Computed values

compound	space group	system	method	remark	result
bare Ru(0001)	-	tricarbonyl(trimethylenemethane)ruthenium adsorbed on a full inhibitor layer of benzaldehyde (bound by benzaldehyde → C7H5O* + ½ H2; 2.5 per nm²), less one molecule per cell,, 1.57 nm² cell, gas at 10 Pa	transition-state theory on r2SCAN+rVV10	not checked against measurements; it binds more strongly between the inhibitors; with estimated vibrations	common logarithm of the fraction of sites occupied by the intact molecule at equilibrium at 250 °C, disregarding reactions -6.7
amorphous Ga2O3	-	Ga atom (bonded to 5 O; 3.94 Å from the defect) at an O vacancy holding two H (charge +2; as one H on metal and a hydroxyl; the missing O was bonded to 3 Ga; nearest metals Ga at 1.8 Å, Ga at 1.9 Å, Ga at 2.4 Å, Ga at 3.1 Å and Ga at 3.5 Å)	HSE06 on r2SCAN geometries	such values missed their lab check; a learned potential made the glass	⁷¹Ga quadrupolar coupling constant C_Q -12.9 MHz
O-deficient, Y-doped monoclinic Hf0.5Zr0.5O2 (P21/c), 6.25% of cation sites holding Y and 1.56% of O sites empty for charge neutrality	-	lattice-matched to the polar phase's (001) plane under +1% biaxial strain, own minimum-energy orientation, cation disorder from a single Hf15Zr15Y2O63 SQS	r2SCAN+rVV10	-	cell volume divided by the number of cation sites 35.23 Å³; mean biaxial stress (tension positive) 2.8 GPa
gas-phase dissociative ionization e⁻ + P(tBu) → P + tBu⁺ + 2 e⁻	-	-	PBE0-D3(BJ)//ωB97X-D3(BJ)	not checked against measurements	thermochemical threshold at 0 K 9.14 eV
cubic W	Im-3m, cubic	free-standing 0.6 nm diameter [110] nanowire, 8 atoms per period	r2SCAN meta-GGA	this method missed its lab check on elements' work functions; magnetic here, unlike the bulk, perhaps spuriously	electron work function 4.23 eV
all-amorphous Al2O3-on-InGaZn4O7 stack	-	O vacancy with 2 N in place of 2 O beside it (charge +2; 1.2 Å into the amorphous Al2O3 from the interface; nearest its centre are Al at 1.3 Å, N at 1.6 Å and N at 1.8 Å) in a stack	PBEsol on HSE06 geometries	atoms' shifts narrowly missed their lab check; one small model of the interface; includes a wider rearrangement of the stack	defect-induced O 1s core-level binding-energy shift without final-state effects, for an individual atom 2.8 Å from the defect centre 1.11 eV; defect-induced O 1s core-level binding-energy shift without final-state effects, for an individual atom 2.9 Å from the defect centre -0.62 eV; defect-induced initial-state O 1s binding-energy shift for one atom 3.0 Å from the defect center (lower-valued of 2 site types at that distance) -0.05 eV; defect-induced O 1s XPS binding energy shift in the initial-state approximation for the one atom of the higher-valued of 2 types located 3.0 Å from the center of the defect 0.18 eV; defect-induced Zn 2p core-level binding-energy shift without final-state effects, for an individual atom 3.4 Å from the defect centre 0.68 eV; defect-induced Al 2p core-level binding-energy shift without final-state effects, for an individual atom 3.4 Å from the defect centre 0.85 eV
wurtzite Al0.75Sc0.25N with compensating vacancies on 2.08% of the cation sites and compensating vacancies on 2.08% of the N sites	-	stress-free, one quasi-random Al35Sc12N47 cell	r2SCAN+rVV10	-	crystal density 3.298 g/cc; effective polar phonon frequency (⊥ c) 615 1/cm; effective polar-mode frequency along the c-axis 480 1/cm
formation of [Zn(C2H7NO)(OH)(H2O)]⁺(aq) from [Zn(C2H7NO)(H2O)4]²⁺(aq) with release of H⁺ and 2 H2O into solution	-	ligand, in any protonation state: ethanolamine	PBE0-D3(BJ)/SMD//B3LYP-D4 with no outer waters and a literature proton hydration energy	the same calculation in ωB97M-V/SMD missed its lab check; the method's mean absolute error on like measurements is 4.1 log units	pKa (25 °C) 8.9
H interstitial near the interface of fully strained Al0.25Ga0.75N on GaN(0001)	-	5.0 Å into the Al0.25Ga0.75N from interface 1, the Ga face, (0001), of GaN against Al0.25Ga0.75N, bonded to 1 N at charge +1, bonded to 1 Al + 2 Ga at charge -1	HSE06 hybrid DFT	one site in one model; this method missed its lab check; includes rebonding	ΔQ = (Σ m_i ΔR_i²)^½ between charge states +1 and -1 6.5 amu^½ Å
HfZrO4	Pc	C on O's site, polar orthorhombic phase, Hf and Zr in alternate (001) planes, charge +3, spin 1/2, on the O site with 2 Hf and 2 Zr at a mean 2.19 Å, about C1 symmetry, nucleus: Zr with 6 O at 2.06 to 2.19 Å and 1 C at 2.32 Å, 2.32 Å from the atom with the most spin	HSE06 hybrid DFT	the isotropic part is numerically unsure by about 3 MHz; the isotropic part lacks core polarization	⁹¹Zr hyperfine interaction tensor eigenvalue closest to zero -0.32 MHz; ⁹¹Zr principal hyperfine coupling constant of intermediate magnitude 5.64 MHz; largest-magnitude principal value of the ⁹¹Zr hyperfine tensor -14.8 MHz
CsCl-type IrAl Σ3 (44-5)/(-2-27)[1-10] asymmetric tilt grain boundary	-	-	DFT (PBEsol)	not checked against measurements	separation work 4.47 J m-2
rhombohedral KNbO3	R3m	-	r2SCAN+rVV10 with PBEsol's Born charges and ε∞	this method missed its lab check; the cell is polar, so this may be a frozen ferroelectric's response; one mode may be slightly unstable	total (electronic + ionic) dielectric constant (at 0 K) 42.1